First-principles data

Calculations on the N–Ti complex (N_O–Ti_In) in cubic In2O3 (charge +3, spin 1/2, on the In site with 6 O at a mean 2.19 Å, about C1 symmetry, nucleus: In with 5 O at 2.11 to 2.18 Å, 2.63 Å from the atom with the most spin) with HSE (remark: the isotropic part lacks core polarization) yield a ¹¹⁵In hyperfine A-tensor eigenvalue with the smallest absolute value of -25.4 MHz, a ¹¹⁵In A-tensor principal component (middle in magnitude) of -45.7 MHz and a ¹¹⁵In HFC tensor principal value of greatest magnitude of -47.0 MHz.

With HSE06 ΔSCF on r²SCAN+rVV10 geometries, we obtain for a C atom (bonded to N and 3 C) of intact adsorbed tBuNH2 on OH-terminated amorphous HfO2 (6.7 OH nm⁻²) (surface coverage 0.84 nm⁻²) (remark: its lab check passed, but had no case like this; one small patch, and a learned potential made the glass) an E_B(C 1s) (adsorbate-free surface E_vac = 0, calibrated to one experimental line) of 291.11 eV.

With r²SCAN, we obtain for the C54 TiSi2 (101) twin boundary with Mn substituting for Ti (1.24 at./nm² of solute, a < b < c) a nearest-neighbour Mn–Si spacing (minimum) of 2.45 Å, a Bader charge of the Mn solute of 0.27 e and a grain boundary expansion relative to the clean boundary, measured along the boundary normal of -0.06 Å.

With r²SCAN+rVV10, we obtain for the reaction O-H* + WCl6 → O-WCl5* + HCl (first ligand exchange) on α-cristobalite SiO2(101) with a single-silanol density of 4.9 nm⁻² (cell area 1.63 nm²) an E_HOMO (slab, vs. vacuum, before reaction) of -8.31 eV, an energy of the slab's lowest unoccupied state relative to the vacuum level before reaction of -1.59 eV, a vacuum-aligned highest occupied eigenvalue of the slab in the final state without any gas-phase product of -8.19 eV and a slab LUMO energy relative to vacuum after the reaction step (any gaseous product removed) of -5.99 eV.

Calculations on a Hf atom (bonded to O and 11 C, and to O of the surface) of intact adsorbed Hf(MeCp)2Me(OMe) on hydroxylated monoclinic ZrO2 (-111) facet with 4.5 μ-OH groups per nm² (surface coverage 0.75 nm⁻²) with HSE06 ΔSCF on r²SCAN+rVV10 geometries (remark: its lab check passed, but had no case like this; its calibration, in a metal, may not carry over; less sure for a transition metal in a compound) yield an E_B(Hf 4f7/2) (adsorbate-free surface E_vac = 0, calibrated to one experimental line) of 20.70 eV.

Calculations on PdLuGe (Imm2) (r2SCAN-relaxed structure, a < c < b) with HSE06 + Boltzmann transport with a constant mean free path (remark: the same calculation in r2SCAN missed its lab check; so anisotropic that a polycrystal's value can lie far from the mean) yield an apparent carrier concentration from the magnitude of the mean Hall coefficient at 295 K of 1.76 ×10²² cm⁻³ and a 295 K Hall mobility per nm of MFP of 1.30 cm²/Vs.

Calculations on polar orthorhombic (Pca21) ZrO2 with Al on 3.12% of the cation sites and H on 1.56% of the anion sites (stress-free, one quasi-random Zr31AlO63H cell, single domain, axis 1 the long one and 3 along the polarization as counted from fluorite) with LDA (remark: not checked against measurements) yield an elastic tensor component C11 of 389 GPa, an elastic tensor component C22 of 384 GPa, an elastic tensor component C33 of 362 GPa, an elastic tensor component C23 of 130 GPa, an elastic tensor component C13 of 125 GPa and an elastic tensor component C12 of 160 GPa.

With r²SCAN, we obtain for a H interstitial defect in sphalerite (ZnS) (charge +1, C3v symmetry, further mode above the host's phonon bands: the 2nd highest of 2, largest on an S with 4 Zn as neighbours) a harmonic frequency ω of 370 cm^-1.